Crystal  Symmetry  Theory  Remark  Alloy formation enthalpy from the P-43m parent compounds In4Sb3N and Al4Sb3N [meV/atom]
rhombohedral AlIn3Sb3N  R3m  MS2  doubtful: it includes the strain energy of another functional's geometry  -17.59
orthorhombic Al2In2Sb3N  Cmm2  TPSS  -  -24.16